Compound  System  Functional  Remark  Result
hydrogenated amorphous silicon carbon nitride (SiCN:H) with 21 at.% H (model composition Si46N32C26H28)  reaction Si-N + HF → Si-F + H-N of one molecule with one Si-N bond, at one 1.79 Å bond picked as typical, with the attacked Si bonded to 3 N and 1 C, and the leaving N to 3 Si at angles of 116° and 120° to the bond  r2SCAN+rVV10  the glass is a bond-switching model; this glass's gap and easiest reactions may be those of defects; the attacked bond doesn't fully break; a higher saddle may lie on the way  ZPE correction to the barrier measured from the separated reactants (free gas and empty glass) 0.06 eV
a-HfO2 slab with 6.7 surface OH per nm²  reaction O-H* + HfCpCl3 → O-HfCl3* + CpH (HfCpCl3 = trichloro(cyclopentadienyl)hafnium), 1.19 nm² cell  r2SCAN+rVV10  one patch of a glass that a learned potential made  ΔE_ZPE of the transition state with respect to the isolated reactants -0.12 eV
Si(100)-(2×1), with one Cl on each dimer atom  etch step (*Si)GeCl3 + Cl(g) → *Si• + GeCl4(g) (Cl• breaking the last Ge-Si back bond, from the Ge side; once the site has reacted with 2 Cl2; Ge in place of the reacting Si atom), 1.18 nm² cell  r2SCAN+rVV10  includes the strain of a crowded layer; without the halogen atom's spin-orbit coupling  ZPE(TS) − ZPE(separated reactants) 0.00 eV; ΔZPE of adsorption before reaction 0.01 eV; ZPE(separated products) − ZPE(separated reactants) 0.02 eV
amorphous CaMgSi2O6  reaction Si-O + H2O → Si-OH + H-O of one molecule with one Si-O bond, at one 1.59 Å bond picked as typical, with the attacked Si bonded to 4 O, and the leaving O to 1 Si and 2 Ca at angles of 129° and 130° to the bond  r2SCAN+rVV10  a learned potential made the glass; other bonds change too; the highest of 2 saddles; the attacked bond doesn't fully break; a higher saddle may lie on the way  ZPE correction to the barrier measured from the separated reactants (free gas and empty glass) 0.00 eV
hydroxylated wurtzite ZnO(0001), OH_br density = 5.6 nm⁻² (br = bridging)  reaction O-H* + MoO2Cl2 → O-MoO2Cl* + HCl (first ligand exchange), 1.08 nm² cell  r2SCAN+rVV10  the polar slab has an unscreened field  zero-point correction to ETS, with the separated reactants as the zero of energy -0.05 eV; ZPE contribution to the overall reaction energy, with reactants and products both at infinite separation -0.08 eV
H-containing amorphous SiOCN (11 at.% H, simulated as Si40O40N18C10H14)  reaction Si-O + NH3 → Si-NH2 + H-O of one molecule with one Si-O bond, at one 1.64 Å bond picked as typical, with the attacked Si bonded to 4 O, and the leaving O to 2 Si at an angle of 114° to the bond  r2SCAN+rVV10  the glass is a bond-switching model; the search may have missed a lower form  ZPE correction to the barrier measured from the separated reactants (free gas and empty glass) 0.00 eV
a-Si2N2O  reaction Si-O + HCl → Si-Cl + H-O of one molecule with one Si-O bond, at one 1.6 Å bond picked as typical, with the attacked Si bonded to 3 O and 1 N, and the leaving O to 2 Si at an angle of 145° to the bond  r2SCAN+rVV10  a learned potential made the glass; other bonds change too; the attacked bond doesn't fully break  ZPE correction to the barrier measured from the separated reactants (free gas and empty glass) 0.15 eV; ΔZPE of reaction (vs. free molecule + bare glass) 0.16 eV
clean Si(001)-(2×1) surface with one P substituted just below the reaction site  reaction PH3(g) → PH2* + H* (dissociative adsorption) at the two atoms of one dimer (bare Si and bare Si), 2.36 nm² cell  r2SCAN+rVV10  -  zero-point correction to ETS, with the separated reactants as the zero of energy 0.01 eV; zero-point correction to ΔE_rxn, from the separated reactants to the product 0.06 eV
organosilicate glass (SiCOH) with CH3/Si = 1/3 (Si30C10O55H30 model)  reaction Si-CH3 + H2 → Si-H + CH4 of one molecule with one Si-CH3 bond, at one 1.83 Å bond picked for a low transition state, with the attacked Si bonded to 3 O and 1 C, and the leaving C to 3 H and 1 Si at angles of 107°, 112° and 113° to the bond  r2SCAN+rVV10  the glass is a bond-switching model; other bonds change too  ZPE correction to the barrier measured from the separated reactants (free gas and empty glass) 0.13 eV
a-Al2SiO5  reaction Al-O + H2O → Al-OH + H-O of one molecule with one Al-O bond, at one 1.8 Å bond picked as typical, with the attacked Al bonded to 4 O, and the leaving O to 3 Al at angles of 123° and 127° to the bond  r2SCAN+rVV10  a learned potential made the glass; other bonds change too; the attacked bond doesn't fully break  ZPE correction to the barrier measured from the separated reactants (free gas and empty glass) 0.05 eV; ΔZPE of reaction (vs. free molecule + bare glass) 0.14 eV
H-containing amorphous SiBCN (8 at.% H, simulated as Si28B24N54C8H10)  reaction Si-C + H2O → Si-OH + H-C of one molecule with one Si-C bond, at one 1.81 Å bond picked as typical, with the attacked Si bonded to 2 N and 2 C, and the leaving C to 2 B and 2 Si at angles of 81°, 104° and 132° to the bond  r2SCAN+rVV10  the glass is a bond-switching model; other bonds change too; this glass's gap and easiest reactions may be those of defects; the attacked bond doesn't fully break  ZPE correction to the barrier measured from the separated reactants (free gas and empty glass) -0.01 eV; ΔZPE of reaction (vs. free molecule + bare glass) 0.11 eV
a-SiO2 with OH:Si = 1:6 (Si36O75H6 cell)  reaction Si-OH + NH3 → Si-NH2 + H2O of one molecule with one Si-OH bond, at one 1.61 Å bond picked for a low transition state, with the attacked Si bonded to 4 O, and the leaving O to 1 H and 1 Si at an angle of 131° to the bond  r2SCAN+rVV10  the glass is a bond-switching model; other bonds change too; the highest of 2 saddles  ZPE correction to the barrier measured from the separated reactants (free gas and empty glass) 0.05 eV